Simulation summary

A nanosheet of MoTe2 (molybdenum ditelluride) in P-6m2, #187 (4 layers) was studied in EV93, where its VBM depth below vacuum equals 4.44 eV. When MoTe2 (P63/mmc) is measured, the ionisation energy is 4.9 eV ((0001) face, photoemission).
Within rVV10, a nanosheet of CrS2 (chromium disulfide) in R3m, #160 (2 layers) is found to have a VBM depth below vacuum of 5.74 eV.